DFT results

Within r2SCAN, the Rh-Pd-Pt compound Rh2Pd4Pt5 (C2/m) is found to have a second-order elastic constant C44 of 113 GPa, a second-order elastic constant C55 of 67.6 GPa, a second-order elastic constant C66 of 119 GPa, a second-order elastic constant C15 of -29.9 GPa, a second-order elastic constant C25 of 4.9 GPa and a second-order elastic constant C35 of 29.1 GPa.
the yttrium indium chloride Y2InCl7 (Pnma) was studied in r2SCAN+rVV10, where its average Y Bader charge equals 2.18 e, its average In Bader charge equals 0.86 e and its average Cl Bader charge equals -0.75 e.
Within r2SCAN+rVV10, the rubidium plutonium oxide Rb4PuO4 (C2/m) is found to have a formation energy per atom of -2.1 eV per atom.
the Sr-Cu-In compound SrCuIn (P21/m) was studied in r2SCAN, where its abs. cross section per particle volume (small sphere in water, 400–700 nm) equals 24 μm²/μm³ and its abs. cross section per particle volume (small sphere in water, 700–1350 nm) equals 6.2 μm²/μm³.
Within r2SCAN+rVV10, BaLaMnTe4 (P21/m) is found to have an average Ba Bader charge of 1.42 e, an average La Bader charge of 1.74 e, an average Mn Bader charge of 0.85 e and an average Te Bader charge of -1.00 e.
Within r2SCAN+U, MnNbVO6 (Cm) is found to have a number of electrons in occupied 2p states per O atom of 4.9 and a barycentre of the filled part of the O 2p band referenced to the valence band edge E_v of -3.64 eV.
the Lu-Ni-Sn compound LuNi4Sn (F-43m) was studied in r2SCAN, where its N(E_F) with SOC equals 0.71 per eV per atom.
the cobalt oxide CoO (R-3m) was studied in r2SCAN+U, where its average Co Bader charge equals 1.36 e and its average O Bader charge equals -1.36 e.
Within r2SCAN, wurtzite LaN is found to have an EFG V_zz (La) of 7.32 ×10²¹ V/m², an EFG asymmetry parameter η at the La site of 0.00, an absolute value of the nuclear quadrupole coupling constant of lanthanum of 36.5 MHz, a highest NQR transition frequency for La of 7.81 MHz, an EFG V_zz (N) of 0.57 ×10²¹ V/m² and an EFG asymmetry parameter η at the N site of 0.00.
Within r2SCAN, the Sr-Au-Zn compound Sr3Au2Zn4 (C2/m) is found to have a N(E_F) with SOC of 0.59 per eV per atom.
HgIn2ThBr6 (P1) was studied in r2SCAN+rVV10, where its N(E_F) with SOC equals 0.02 per eV per atom.
Within r2SCAN, the Lu-Rh-Sn compound LuRhSn (P-62m) is found to have a number of electrons in occupied 5s states per Sn atom of 1.3, a Sn 5s-band center vs. E_F (occupied states) of -7.91 eV, a number of electrons in occupied 5p states per Sn atom of 2.8 and a Sn 5p-band center vs. E_F (occupied states) of -2.98 eV.
Within r2SCAN+rVV10, RbAuBr2Cl (I4/mmm) is found to have a number of electrons in occupied 4p states per Rb atom of 6.0, a barycentre of the filled part of the Rb 4p band referenced to the valence band edge E_v of -10.46 eV, a number of electrons in occupied 5d states per Au atom of 9.4, a barycentre of the filled part of the Au 5d band referenced to the valence band edge E_v of -3.65 eV, a number of electrons in occupied 4p states per Br atom of 5.4 and a barycentre of the filled part of the Br 4p band referenced to the valence band edge E_v of -2.64 eV.
Neptunium-237 Mössbauer spectra of lithium protactinium neptunium selenide Li4Pa3NpSe8 (R-3m) was studied in r2SCAN, where its Np IS vs. NpAl2 equals 20 mm/s.
Within r2SCAN, the cesium calcium vanadium oxide CsCaVO4 (P21/m) is found to have a linear pressure coefficient of E_g of 11.8 meV/GPa, a calculated change in band gap per unit volumetric strain of -0.35 eV, a calculated hydrostatic deformation potential of the lowest direct gap (dE/d ln V) of -0.61 eV and a modulus of hydrostatic compression of 29.4 GPa.
Within r2SCAN, ordered Mg1.5Zn2.5Ag (P-1) is found to have a Drude plasma frequency of 4.90 eV, a v_F,rms of 8.17 ×10⁵ m/s, a bulk resistivity × electron mean free path of 18.1 ×10⁻¹⁶ Ω m², a minimum plasma frequency of 4.61 eV, an ω_p,max of 5.27 eV and a resistivity–mean free path product along the best axis of 16.5 ×10⁻¹⁶ Ω m².
the radium copper oxide RaCu2O2 (I41/amd) was studied in r2SCAN shifted to the HSE06 gap, where its ordinary-ray index of refraction at a wavelength of 589 nm equals 2.35 and its RI at 589 nm (along c) equals 2.31.
the cesium thallium zinc fluoride CsTlZnF6 (Imma) was studied in r2SCAN, where its conduction-band density-of-states effective mass equals 0.71 m_0, its effective density of states at the conduction band edge at 300 K equals 1.5e+19 per cm³, its splitting between the lowest and second-lowest conduction bands equals 1.79 eV, its hole effective mass equals 1.6 m_0, its valence-band density-of-states effective mass equals 1.9 m_0 and its effective density of states in the valence band at 300 K equals 6.5e+19 per cm³.
Ti3AuO (Pm-3m) was studied in r2SCAN, where its reflection dip wavelength λ_dip equals 410 nm and its reflectivity at the dip wavelength equals 34 %.
Within r2SCAN, the Nb-Pt-Al compound Nb3Pt4Al2 (C2/m) is found to have a ρλ along the worst axis of 34.9 ×10⁻¹⁶ Ω m².
Within HSE06, the lithium lead iridium oxide Li2PbIrO6 (R3) is found to have a calculated bandgap energy of 1.2 eV.
Within r2SCAN+U, the copper magnesium manganese oxide CuMgMn3O8 (C2/m) is found to have an energy above the ground-state hull of 57 meV/atom and a mass density of 4.43 g/cm^3.
Within r2SCAN, Sc3Cu2Ga2 (Immm) is found to have an average Sc Bader charge of 1.49 e, an average Cu Bader charge of -0.86 e and an average Ga Bader charge of -1.38 e.
Within r2SCAN, the Pd-Ga-Sn compound PdGaSn3 (C2/m) is found to have a formation energy per atom of -0.1 eV per atom.